First-principles data

[r2SCAN+rVV10] Li₂PtTe (Cmcm): magnetic moment = 0.00 μB per atom